According to unimolecular rate theory on PBE0-D3(BJ), gaseous OCHCHCO (10 Pa in 100 Pa of N2) (remark: the same calculation in ωB97M-V missed its lab check on main-group rates; faster routes may be missing; the fastest channel needs a change of spin, so may be far slower; a species has a lower, rearranged form) has a log10 of an upper bound on the summed rates of all one-step unimolecular decomposition channels in s⁻¹ at 100 °C of -30.3, a log10 of an upper bound on the summed rates of all one-step unimolecular decomposition channels in s⁻¹ at 200 °C of -20.5, a log10 of an upper bound on the summed rates of all one-step unimolecular decomposition channels in s⁻¹ at 300 °C of -14.2, a log10 of an upper bound on the summed rates of all one-step unimolecular decomposition channels in s⁻¹ at 400 °C of -9.9 and a temperature where the upper bound to the summed rate of one-step unimolecular decomposition pathways equals 0.01 s⁻¹ of 735 °C. At the unimolecular rate theory on ωB97M(2)//PBE0-D3(BJ) level, gaseous Ru(EtCp)(dmpd) (10 Pa in 100 Pa of N2, dmpd: 2,4-dimethylpentadienyl) (remark: the same calculation in ωB97M-V missed its lab check on main-group rates) shows a log10 of an upper bound on the summed rates of all one-step unimolecular decomposition channels in s⁻¹ at 100 °C of -29.1, a log10 of an upper bound on the summed rates of all one-step unimolecular decomposition channels in s⁻¹ at 200 °C of -18.8, a log10 of an upper bound on the summed rates of all one-step unimolecular decomposition channels in s⁻¹ at 300 °C of -12.1, a log10 of an upper bound on the summed rates of all one-step unimolecular decomposition channels in s⁻¹ at 400 °C of -7.4 and a temperature where the upper bound to the summed rate of one-step unimolecular decomposition pathways equals 0.01 s⁻¹ of 565 °C. According to unimolecular rate theory on ωB97M-V//PBE0-D3(BJ), gaseous Rh(Me-amd)(CO)2 (10 Pa in 100 Pa of N2, Me-amd: N,N'-dimethylacetamidinate) (remark: this method missed its lab check on main-group rates) has a log10 of an upper bound on the summed rates of all one-step unimolecular decomposition channels in s⁻¹ at 100 °C of -9.5, a log10 of an upper bound on the summed rates of all one-step unimolecular decomposition channels in s⁻¹ at 200 °C of -3.7, a log10 of an upper bound on the summed rates of all one-step unimolecular decomposition channels in s⁻¹ at 300 °C of 0.1, a log10 of an upper bound on the summed rates of all one-step unimolecular decomposition channels in s⁻¹ at 400 °C of 2.7 and a temperature where the upper bound to the summed rate of one-step unimolecular decomposition pathways equals 0.01 s⁻¹ of 240 °C. According to unimolecular rate theory on ωB97M-V//PBE0-D3(BJ), gaseous SiH3N(C(CH3)(NCH3))(CH3) (10 Pa in 100 Pa of N2) (remark: this method missed its lab check on main-group rates; faster routes may be missing) has a log10 of an upper bound on the summed rates of all one-step unimolecular decomposition channels in s⁻¹ at 100 °C of -19.4, a log10 of an upper bound on the summed rates of all one-step unimolecular decomposition channels in s⁻¹ at 200 °C of -11.4, a log10 of an upper bound on the summed rates of all one-step unimolecular decomposition channels in s⁻¹ at 300 °C of -6.2, a log10 of an upper bound on the summed rates of all one-step unimolecular decomposition channels in s⁻¹ at 400 °C of -2.6 and a temperature where the upper bound to the summed rate of one-step unimolecular decomposition pathways equals 0.01 s⁻¹ of 420 °C. At the unimolecular rate theory on CCSD(T)//PBE0-D3(BJ) level, gaseous IrF5 (10 Pa in 100 Pa of N2) (remark: the same calculation in ωB97M-V missed its lab check on main-group rates) shows a log10 of an upper bound on the summed rates of all one-step unimolecular decomposition channels in s⁻¹ at 100 °C of -7.1, a log10 of an upper bound on the summed rates of all one-step unimolecular decomposition channels in s⁻¹ at 200 °C of -2.7, a log10 of an upper bound on the summed rates of all one-step unimolecular decomposition channels in s⁻¹ at 300 °C of -0.1, a log10 of an upper bound on the summed rates of all one-step unimolecular decomposition channels in s⁻¹ at 400 °C of 1.7 and a temperature where the upper bound to the summed rate of one-step unimolecular decomposition pathways equals 0.01 s⁻¹ of 225 °C. According to unimolecular rate theory on r2SCAN-D4//PBE0-D3(BJ), gaseous AlH2(iPr-amd) (10 Pa in 100 Pa of N2, iPr-amd: N,N'-diisopropylacetamidinate) (remark: the same calculation in ωB97M-V missed its lab check on main-group rates; a structure keeps a stray imaginary mode) has a log10 of an upper bound on the summed rates of all one-step unimolecular decomposition channels in s⁻¹ at 100 °C of -16.2, a log10 of an upper bound on the summed rates of all one-step unimolecular decomposition channels in s⁻¹ at 200 °C of -10.0, a log10 of an upper bound on the summed rates of all one-step unimolecular decomposition channels in s⁻¹ at 300 °C of -5.8, a log10 of an upper bound on the summed rates of all one-step unimolecular decomposition channels in s⁻¹ at 400 °C of -2.2 and a temperature where the upper bound to the summed rate of one-step unimolecular decomposition pathways equals 0.01 s⁻¹ of 405 °C. At the unimolecular rate theory on ωB97M-V//PBE0-D3(BJ) level, gaseous AlH2(hfac) (10 Pa in 100 Pa of N2, hfac: hexafluoroacetylacetonate) (remark: this method missed its lab check on main-group rates) shows a log10 of an upper bound on the summed rates of all one-step unimolecular decomposition channels in s⁻¹ at 100 °C of -21.3, a log10 of an upper bound on the summed rates of all one-step unimolecular decomposition channels in s⁻¹ at 200 °C of -13.3, a log10 of an upper bound on the summed rates of all one-step unimolecular decomposition channels in s⁻¹ at 300 °C of -8.2, a log10 of an upper bound on the summed rates of all one-step unimolecular decomposition channels in s⁻¹ at 400 °C of -4.5 and a temperature where the upper bound to the summed rate of one-step unimolecular decomposition pathways equals 0.01 s⁻¹ of 490 °C. According to unimolecular rate theory on ωB97M-V//PBE0-D3(BJ), gaseous TiI3 (10 Pa in 100 Pa of N2) (remark: this method missed its lab check on main-group rates; unsure, as CCSD(T) disagrees) has a log10 of an upper bound on the summed rates of all one-step unimolecular decomposition channels in s⁻¹ at 100 °C of -20.8, a log10 of an upper bound on the summed rates of all one-step unimolecular decomposition channels in s⁻¹ at 200 °C of -14.0, a log10 of an upper bound on the summed rates of all one-step unimolecular decomposition channels in s⁻¹ at 300 °C of -9.6, a log10 of an upper bound on the summed rates of all one-step unimolecular decomposition channels in s⁻¹ at 400 °C of -6.5 and a temperature where the upper bound to the summed rate of one-step unimolecular decomposition pathways equals 0.01 s⁻¹ of 650 °C. According to unimolecular rate theory on ωB97M-V//PBE0-D3(BJ), gaseous WO2Br2 (10 Pa in 100 Pa of N2) (remark: this method missed its lab check on main-group rates) has a log10 of an upper bound on the summed rates of all one-step unimolecular decomposition channels in s⁻¹ at 100 °C of -34.1, a log10 of an upper bound on the summed rates of all one-step unimolecular decomposition channels in s⁻¹ at 200 °C of -23.8, a log10 of an upper bound on the summed rates of all one-step unimolecular decomposition channels in s⁻¹ at 300 °C of -17.2 and a log10 of an upper bound on the summed rates of all one-step unimolecular decomposition channels in s⁻¹ at 400 °C of -12.7. At the unimolecular rate theory on CCSD(T)//PBE0-D3(BJ) level, gaseous CH2CHCHCH2 (10 Pa in 100 Pa of N2) (remark: the same calculation in ωB97M-V missed its lab check on main-group rates; faster routes may be missing) shows a log10 of an upper bound on the summed rates of all one-step unimolecular decomposition channels in s⁻¹ at 100 °C of -41.9, a log10 of an upper bound on the summed rates of all one-step unimolecular decomposition channels in s⁻¹ at 200 °C of -29.3, a log10 of an upper bound on the summed rates of all one-step unimolecular decomposition channels in s⁻¹ at 300 °C of -21.1 and a log10 of an upper bound on the summed rates of all one-step unimolecular decomposition channels in s⁻¹ at 400 °C of -15.3. At the unimolecular rate theory on PBE0-D3(BJ) level, gaseous AlBrCl2 (10 Pa in 100 Pa of N2) (remark: the same calculation in ωB97M-V missed its lab check on main-group rates) shows a log10 of an upper bound on the summed rates of all one-step unimolecular decomposition channels in s⁻¹ at 100 °C of -41.8, a log10 of an upper bound on the summed rates of all one-step unimolecular decomposition channels in s⁻¹ at 200 °C of -30.3, a log10 of an upper bound on the summed rates of all one-step unimolecular decomposition channels in s⁻¹ at 300 °C of -22.9 and a log10 of an upper bound on the summed rates of all one-step unimolecular decomposition channels in s⁻¹ at 400 °C of -17.7. At the unimolecular rate theory on PBE0-D3(BJ) level, gaseous CH3CCH (10 Pa in 100 Pa of N2) (remark: the same calculation in ωB97M-V missed its lab check on main-group rates; faster routes may be missing) shows a log10 of an upper bound on the summed rates of all one-step unimolecular decomposition channels in s⁻¹ at 100 °C of -33.9, a log10 of an upper bound on the summed rates of all one-step unimolecular decomposition channels in s⁻¹ at 200 °C of -23.4, a log10 of an upper bound on the summed rates of all one-step unimolecular decomposition channels in s⁻¹ at 300 °C of -16.6 and a log10 of an upper bound on the summed rates of all one-step unimolecular decomposition channels in s⁻¹ at 400 °C of -11.9. At the unimolecular rate theory on PBE0-D3(BJ) level, gaseous AlBr3 (10 Pa in 100 Pa of N2) (remark: the same calculation in ωB97M-V missed its lab check on main-group rates) shows a log10 of an upper bound on the summed rates of all one-step unimolecular decomposition channels in s⁻¹ at 100 °C of -40.8, a log10 of an upper bound on the summed rates of all one-step unimolecular decomposition channels in s⁻¹ at 200 °C of -29.5, a log10 of an upper bound on the summed rates of all one-step unimolecular decomposition channels in s⁻¹ at 300 °C of -22.2 and a log10 of an upper bound on the summed rates of all one-step unimolecular decomposition channels in s⁻¹ at 400 °C of -17.2. At the unimolecular rate theory on r2SCAN-D4//PBE0-D3(BJ) level, gaseous CH3CHCCCH2 (10 Pa in 100 Pa of N2) (remark: the same calculation in ωB97M-V missed its lab check on main-group rates; faster routes may be missing) shows a log10 of an upper bound on the summed rates of all one-step unimolecular decomposition channels in s⁻¹ at 100 °C of -25.9, a log10 of an upper bound on the summed rates of all one-step unimolecular decomposition channels in s⁻¹ at 200 °C of -16.6, a log10 of an upper bound on the summed rates of all one-step unimolecular decomposition channels in s⁻¹ at 300 °C of -10.4, a log10 of an upper bound on the summed rates of all one-step unimolecular decomposition channels in s⁻¹ at 400 °C of -6.1 and a temperature where the upper bound to the summed rate of one-step unimolecular decomposition pathways equals 0.01 s⁻¹ of 540 °C. According to unimolecular rate theory on ωB97M-V//PBE0-D3(BJ), gaseous AlFI2 (10 Pa in 100 Pa of N2) (remark: this method missed its lab check on main-group rates) has a log10 of an upper bound on the summed rates of all one-step unimolecular decomposition channels in s⁻¹ at 100 °C of -31.3, a log10 of an upper bound on the summed rates of all one-step unimolecular decomposition channels in s⁻¹ at 200 °C of -22.1, a log10 of an upper bound on the summed rates of all one-step unimolecular decomposition channels in s⁻¹ at 300 °C of -16.2 and a log10 of an upper bound on the summed rates of all one-step unimolecular decomposition channels in s⁻¹ at 400 °C of -12.1. At the unimolecular rate theory on r2SCAN-D4//PBE0-D3(BJ) level, gaseous Cu(P(CH3)3)Cp (10 Pa in 100 Pa of N2) (remark: the same calculation in ωB97M-V missed its lab check on main-group rates) shows a log10 of an upper bound on the summed rates of all one-step unimolecular decomposition channels in s⁻¹ at 100 °C of -17.1, a log10 of an upper bound on the summed rates of all one-step unimolecular decomposition channels in s⁻¹ at 200 °C of -9.5, a log10 of an upper bound on the summed rates of all one-step unimolecular decomposition channels in s⁻¹ at 300 °C of -4.5, a log10 of an upper bound on the summed rates of all one-step unimolecular decomposition channels in s⁻¹ at 400 °C of -1.1 and a temperature where the upper bound to the summed rate of one-step unimolecular decomposition pathways equals 0.01 s⁻¹ of 370 °C. At the unimolecular rate theory on ωB97M-V//PBE0-D3(BJ) level, gaseous Al(CH3)2F (10 Pa in 100 Pa of N2) (remark: this method missed its lab check on main-group rates) shows a log10 of an upper bound on the summed rates of all one-step unimolecular decomposition channels in s⁻¹ at 100 °C of -32.2, a log10 of an upper bound on the summed rates of all one-step unimolecular decomposition channels in s⁻¹ at 200 °C of -21.6, a log10 of an upper bound on the summed rates of all one-step unimolecular decomposition channels in s⁻¹ at 300 °C of -14.7, a log10 of an upper bound on the summed rates of all one-step unimolecular decomposition channels in s⁻¹ at 400 °C of -9.9 and a temperature where the upper bound to the summed rate of one-step unimolecular decomposition pathways equals 0.01 s⁻¹ of 670 °C. According to unimolecular rate theory on CCSD(T)//PBE0-D3(BJ), gaseous Ru(CH3)Cp(CO)2 (10 Pa in 100 Pa of N2) (remark: the same calculation in ωB97M-V missed its lab check on main-group rates) has a log10 of an upper bound on the summed rates of all one-step unimolecular decomposition channels in s⁻¹ at 100 °C of -10.1, a log10 of an upper bound on the summed rates of all one-step unimolecular decomposition channels in s⁻¹ at 200 °C of -4.0, a log10 of an upper bound on the summed rates of all one-step unimolecular decomposition channels in s⁻¹ at 300 °C of -0.1, a log10 of an upper bound on the summed rates of all one-step unimolecular decomposition channels in s⁻¹ at 400 °C of 2.7 and a temperature where the upper bound to the summed rate of one-step unimolecular decomposition pathways equals 0.01 s⁻¹ of 245 °C. According to unimolecular rate theory on ωB97M-V//PBE0-D3(BJ), gaseous Ni(CO)4 (10 Pa in 100 Pa of N2) (remark: this method missed its lab check on main-group rates; unsure, as CCSD(T) disagrees) has a log10 of an upper bound on the summed rates of all one-step unimolecular decomposition channels in s⁻¹ at 100 °C of 2.5, a log10 of an upper bound on the summed rates of all one-step unimolecular decomposition channels in s⁻¹ at 200 °C of 4.4, a log10 of an upper bound on the summed rates of all one-step unimolecular decomposition channels in s⁻¹ at 300 °C of 5.4 and a log10 of an upper bound on the summed rates of all one-step unimolecular decomposition channels in s⁻¹ at 400 °C of 6.0. According to unimolecular rate theory on r2SCAN-D4//PBE0-D3(BJ), gaseous cyclo[C(CH3)(SiCl3)CHCHCHCH] (10 Pa in 100 Pa of N2) (remark: the same calculation in ωB97M-V missed its lab check on main-group rates; faster routes may be missing) has a log10 of an upper bound on the summed rates of all one-step unimolecular decomposition channels in s⁻¹ at 100 °C of -16.2, a log10 of an upper bound on the summed rates of all one-step unimolecular decomposition channels in s⁻¹ at 200 °C of -8.4, a log10 of an upper bound on the summed rates of all one-step unimolecular decomposition channels in s⁻¹ at 300 °C of -3.4, a log10 of an upper bound on the summed rates of all one-step unimolecular decomposition channels in s⁻¹ at 400 °C of 0.1 and a temperature where the upper bound to the summed rate of one-step unimolecular decomposition pathways equals 0.01 s⁻¹ of 335 °C. According to unimolecular rate theory on CCSD(T)//PBE0-D3(BJ), gaseous CH3CH2I (10 Pa in 100 Pa of N2) (remark: the same calculation in ωB97M-V missed its lab check on main-group rates) has a log10 of an upper bound on the summed rates of all one-step unimolecular decomposition channels in s⁻¹ at 100 °C of -16.5, a log10 of an upper bound on the summed rates of all one-step unimolecular decomposition channels in s⁻¹ at 200 °C of -10.0, a log10 of an upper bound on the summed rates of all one-step unimolecular decomposition channels in s⁻¹ at 300 °C of -5.8, a log10 of an upper bound on the summed rates of all one-step unimolecular decomposition channels in s⁻¹ at 400 °C of -3.0 and a temperature where the upper bound to the summed rate of one-step unimolecular decomposition pathways equals 0.01 s⁻¹ of 445 °C. At the unimolecular rate theory on ωB97M(2)//PBE0-D3(BJ) level, gaseous PtCl2 (10 Pa in 100 Pa of N2) (remark: the same calculation in ωB97M-V missed its lab check on main-group rates; spin-orbit coupling is treated only roughly; the program warned about an electronic state) shows a log10 of an upper bound on the summed rates of all one-step unimolecular decomposition channels in s⁻¹ at 100 °C of -35.7, a log10 of an upper bound on the summed rates of all one-step unimolecular decomposition channels in s⁻¹ at 200 °C of -25.9, a log10 of an upper bound on the summed rates of all one-step unimolecular decomposition channels in s⁻¹ at 300 °C of -19.6 and a log10 of an upper bound on the summed rates of all one-step unimolecular decomposition channels in s⁻¹ at 400 °C of -15.2. At the unimolecular rate theory on r2SCAN-D4//PBE0-D3(BJ) level, gaseous Ir(cod)Cp (10 Pa in 100 Pa of N2, cod: 1,5-cyclooctadiene) (remark: the same calculation in ωB97M-V missed its lab check on main-group rates; faster routes may be missing) shows a log10 of an upper bound on the summed rates of all one-step unimolecular decomposition channels in s⁻¹ at 100 °C of -32.9, a log10 of an upper bound on the summed rates of all one-step unimolecular decomposition channels in s⁻¹ at 200 °C of -22.3, a log10 of an upper bound on the summed rates of all one-step unimolecular decomposition channels in s⁻¹ at 300 °C of -15.3, a log10 of an upper bound on the summed rates of all one-step unimolecular decomposition channels in s⁻¹ at 400 °C of -10.4 and a temperature where the upper bound to the summed rate of one-step unimolecular decomposition pathways equals 0.01 s⁻¹ of 685 °C. According to unimolecular rate theory on CCSD(T)//PBE0-D3(BJ), gaseous MoOBr (10 Pa in 100 Pa of N2) (remark: the same calculation in ωB97M-V missed its lab check on main-group rates) has a log10 of an upper bound on the summed rates of all one-step unimolecular decomposition channels in s⁻¹ at 100 °C of -46.3, a log10 of an upper bound on the summed rates of all one-step unimolecular decomposition channels in s⁻¹ at 200 °C of -34.5, a log10 of an upper bound on the summed rates of all one-step unimolecular decomposition channels in s⁻¹ at 300 °C of -26.9 and a log10 of an upper bound on the summed rates of all one-step unimolecular decomposition channels in s⁻¹ at 400 °C of -21.5. At the unimolecular rate theory on r2SCAN-D4//PBE0-D3(BJ) level, gaseous CH3C(CH2)NCCH2 (10 Pa in 100 Pa of N2) (remark: the same calculation in ωB97M-V missed its lab check on main-group rates; faster routes may be missing) shows a log10 of an upper bound on the summed rates of all one-step unimolecular decomposition channels in s⁻¹ at 100 °C of -16.3, a log10 of an upper bound on the summed rates of all one-step unimolecular decomposition channels in s⁻¹ at 200 °C of -8.7, a log10 of an upper bound on the summed rates of all one-step unimolecular decomposition channels in s⁻¹ at 300 °C of -3.9, a log10 of an upper bound on the summed rates of all one-step unimolecular decomposition channels in s⁻¹ at 400 °C of -0.7 and a temperature where the upper bound to the summed rate of one-step unimolecular decomposition pathways equals 0.01 s⁻¹ of 355 °C. According to unimolecular rate theory on ωB97M(2)//PBE0-D3(BJ), gaseous AlF (10 Pa in 100 Pa of N2) (remark: the same calculation in ωB97M-V missed its lab check on main-group rates) has a log10 of an upper bound on the summed rates of all one-step unimolecular decomposition channels in s⁻¹ at 100 °C of -86.7, a log10 of an upper bound on the summed rates of all one-step unimolecular decomposition channels in s⁻¹ at 200 °C of -66.9, a log10 of an upper bound on the summed rates of all one-step unimolecular decomposition channels in s⁻¹ at 300 °C of -54.1 and a log10 of an upper bound on the summed rates of all one-step unimolecular decomposition channels in s⁻¹ at 400 °C of -45.1. According to unimolecular rate theory on PBE0-D3(BJ), gaseous CH3C(CH2)NCH2 (10 Pa in 100 Pa of N2) (remark: the same calculation in ωB97M-V missed its lab check on main-group rates; faster routes may be missing) has a log10 of an upper bound on the summed rates of all one-step unimolecular decomposition channels in s⁻¹ at 100 °C of -29.0, a log10 of an upper bound on the summed rates of all one-step unimolecular decomposition channels in s⁻¹ at 200 °C of -18.8, a log10 of an upper bound on the summed rates of all one-step unimolecular decomposition channels in s⁻¹ at 300 °C of -12.1, a log10 of an upper bound on the summed rates of all one-step unimolecular decomposition channels in s⁻¹ at 400 °C of -7.4 and a temperature where the upper bound to the summed rate of one-step unimolecular decomposition pathways equals 0.01 s⁻¹ of 575 °C. At the unimolecular rate theory on ωB97M(2)//PBE0-D3(BJ) level, gaseous MoF4 (10 Pa in 100 Pa of N2) (remark: the same calculation in ωB97M-V missed its lab check on main-group rates) shows a log10 of an upper bound on the summed rates of all one-step unimolecular decomposition channels in s⁻¹ at 100 °C of -44.5, a log10 of an upper bound on the summed rates of all one-step unimolecular decomposition channels in s⁻¹ at 200 °C of -31.7, a log10 of an upper bound on the summed rates of all one-step unimolecular decomposition channels in s⁻¹ at 300 °C of -23.4 and a log10 of an upper bound on the summed rates of all one-step unimolecular decomposition channels in s⁻¹ at 400 °C of -17.8. According to unimolecular rate theory on ωB97M(2)//PBE0-D3(BJ), gaseous cyclo[C(CH2CH3)(SiH3)CHCHCHCH] (10 Pa in 100 Pa of N2) (remark: the same calculation in ωB97M-V missed its lab check on main-group rates; faster routes may be missing) has a log10 of an upper bound on the summed rates of all one-step unimolecular decomposition channels in s⁻¹ at 100 °C of -20.9, a log10 of an upper bound on the summed rates of all one-step unimolecular decomposition channels in s⁻¹ at 200 °C of -12.3, a log10 of an upper bound on the summed rates of all one-step unimolecular decomposition channels in s⁻¹ at 300 °C of -6.6, a log10 of an upper bound on the summed rates of all one-step unimolecular decomposition channels in s⁻¹ at 400 °C of -2.5 and a temperature where the upper bound to the summed rate of one-step unimolecular decomposition pathways equals 0.01 s⁻¹ of 415 °C. At the unimolecular rate theory on ωB97M(2)//PBE0-D3(BJ) level, gaseous MoOF2 (10 Pa in 100 Pa of N2) (remark: the same calculation in ωB97M-V missed its lab check on main-group rates) shows a log10 of an upper bound on the summed rates of all one-step unimolecular decomposition channels in s⁻¹ at 100 °C of -60.3, a log10 of an upper bound on the summed rates of all one-step unimolecular decomposition channels in s⁻¹ at 200 °C of -44.8, a log10 of an upper bound on the summed rates of all one-step unimolecular decomposition channels in s⁻¹ at 300 °C of -34.8 and a log10 of an upper bound on the summed rates of all one-step unimolecular decomposition channels in s⁻¹ at 400 °C of -27.8. At the unimolecular rate theory on r2SCAN-D4//PBE0-D3(BJ) level, gaseous NbF5 (10 Pa in 100 Pa of N2) (remark: the same calculation in ωB97M-V missed its lab check on main-group rates; faster routes may be missing) shows a log10 of an upper bound on the summed rates of all one-step unimolecular decomposition channels in s⁻¹ at 100 °C of -57.1, a log10 of an upper bound on the summed rates of all one-step unimolecular decomposition channels in s⁻¹ at 200 °C of -41.2, a log10 of an upper bound on the summed rates of all one-step unimolecular decomposition channels in s⁻¹ at 300 °C of -30.9 and a log10 of an upper bound on the summed rates of all one-step unimolecular decomposition channels in s⁻¹ at 400 °C of -23.7. According to unimolecular rate theory on ωB97M-V//PBE0-D3(BJ), gaseous W(CH3)6 (10 Pa in 100 Pa of N2) (remark: this method missed its lab check on main-group rates) has a log10 of an upper bound on the summed rates of all one-step unimolecular decomposition channels in s⁻¹ at 100 °C of -1.3, a log10 of an upper bound on the summed rates of all one-step unimolecular decomposition channels in s⁻¹ at 200 °C of 3.1, a log10 of an upper bound on the summed rates of all one-step unimolecular decomposition channels in s⁻¹ at 300 °C of 5.5, a log10 of an upper bound on the summed rates of all one-step unimolecular decomposition channels in s⁻¹ at 400 °C of 6.3 and a temperature where the upper bound to the summed rate of one-step unimolecular decomposition pathways equals 0.01 s⁻¹ of 90 °C.